Calculated properties

SrMgZnGa2 (I-4m2) by HSE (remark: doubtful: it includes the strain energy of another functional's geometry) => ΔHf -0.35 eV atom⁻¹
Cu2AgSn2 (P-3m1) by GGA-PBEsol => ΔHf 0.03 eV atom⁻¹
CaAg2SiSeS3 (P1) by DFT-LDA (remark: doubtful: it relaxed to a cell whose proportions differ from the given one's by over 8%) => ΔHf -0.86 eV atom⁻¹
hexagonal NaTaO2 (No. 194) by r²SCAN+D3(BJ) => ΔHf -2.49 eV atom⁻¹
monoclinic WTaGeSi3 (No. 8) by GGA-PBEsol => ΔHf -0.40 eV atom⁻¹
tetragonal Ti2TaWN4 (No. 139) by r²SCAN => ΔHf -1.21 eV atom⁻¹
BaEu5Ca2Mg4 (I4/mmm) by MACE-MPA-0 (machine-learned potential) => ΔHf -0.03 eV atom⁻¹
monoclinic K2PtSeS (No. 15) by GGA-PBEsol => ΔHf -0.93 eV atom⁻¹
rhombohedral CaNiCu2 (No. 160) by r²SCAN => ΔHf -0.06 eV atom⁻¹
trigonal KNaHgF6 (No. 149) by HSE => ΔHf -1.65 eV atom⁻¹
rhombohedral AlB3N3As (No. 160) by DFT-LDA (remark: doubtful: it includes the strain energy of another functional's geometry) => ΔHf -0.69 eV atom⁻¹
monoclinic Rb2NaRhI5Br (No. 8) by r²SCAN => ΔHf -1.29 eV atom⁻¹
hexagonal Cs3AgTe (No. 176) by HSE => ΔHf -0.64 eV atom⁻¹
Zn2Si (Immm) by GGA-PBEsol => ΔHf 0.20 eV atom⁻¹
tetragonal Ca2MgNAs (No. 123) by SCAN => ΔHf -1.15 eV atom⁻¹
cubic ScZrAl4 (No. 216) by MS1 => ΔHf -0.53 eV atom⁻¹
cubic RhPtAs (No. 216) by GGA-PBEsol => ΔHf -0.29 eV atom⁻¹
CaSeS (Cmcm) by vdW-DF3-opt1 => ΔHf -1.34 eV atom⁻¹
SnTaGe2 (P3m1) by GGA-PBEsol => ΔHf 0.29 eV atom⁻¹
Hf2SiP3 (P-4m2) by MACE-MPA-0 (machine-learned potential) => ΔHf -0.87 eV atom⁻¹
CsK2I3 (P-3m1) by r²SCAN => ΔHf -1.84 eV atom⁻¹
cubic CrAu3 (No. 221) by rVV10 => ΔHf 0.11 eV atom⁻¹
SrYCuSe3 (Cmcm) by r²SCAN => ΔHf -1.81 eV atom⁻¹
hexagonal PtAg5 (No. 189) by LDA+SOC (remark: doubtful: it includes the strain energy of another functional's geometry) => ΔHf 0.05 eV atom⁻¹
trigonal Sc3TiSn2N2 (No. 156) by BEEF-vdW => ΔHf -1.18 eV atom⁻¹
trigonal Al6PAs2Sb3 (No. 156) by r²SCAN => ΔHf -0.41 eV atom⁻¹
Hf3ZrB2S2 (P3m1) by WC (remark: doubtful: it includes the strain energy of another functional's geometry) => ΔHf -1.27 eV atom⁻¹
tetragonal NiAg8 (No. 139) by HSE => ΔHf 0.10 eV atom⁻¹
tetragonal ZnAl2Te4 (No. 125) by optPBE-vdW => ΔHf -0.22 eV atom⁻¹
CaTiGa (P4/nmm) by GGA-PBEsol => ΔHf -0.27 eV atom⁻¹
orthorhombic La4NiIn3 (No. 25) by HSE => ΔHf -0.48 eV atom⁻¹
trigonal In4Al2P3Sb3 (No. 156) by DFT-LDA (remark: doubtful: it includes the strain energy of another functional's geometry) => ΔHf -0.17 eV atom⁻¹